Q: What does r²SCAN+rVV10 give for MoSe2(0001) with a ZrAl3(001) overlayer?
A: The shortest interatomic distance across the interface is 2.80 Å and the interfacial dipole shift is -0.15 eV.